Calculated properties

Formula; System; Method; Remark; Result
a-HfO₂ with a surface OH coverage of 6.7 per nm²; reaction O-H* + SiH3Me → O-SiH2Me* + H2 (SiH3Me = methylsilane), 1.19 nm² slab cell, gas phase at 10 Pa; transition-state theory on rev-vdW-DF2//r²SCAN+rVV10; "this method missed its lab check on sticking probabilities; one patch of a glass that a learned potential made; other bonds change too"; "Arrhenius activation energy of the reaction from the adsorbed state at 250 °C 0.53 eV; decadic logarithm of the rate coefficient in s⁻¹ for reaction out of the adsorbed state at 250 °C 5.9; log10 kr (reverse reaction, kr in s⁻¹) at 250 °C 1.6; log10 of the reaction probability per impingement at T = 250 °C -6.0"
SiCl₄ adsorption on fluorinated rutile-phase SnO₂(110) (4.7 F_t and 4.7 F_br per nm²); coverage 0.78 per nm², reacted: split into SiFCl3 (with F from the surface, unbound) and Cl (on Sn), 1 Si-Cl bond opened; RPBE-D3//r²SCAN+rVV10; "not checked against measurements; depends on the slab's thickness; other products may be lower"; reaction energy for chemisorption from the gas, with reaction at the surface (negative = exothermic) -1.00 eV